First-principles data

Mn$_2$O$_8$PaTa (Imm2)
functional: HSE06 hybrid DFT
size of the largest magnetic moment inside any manganese atomic sphere: 3.19 Bohr magnetons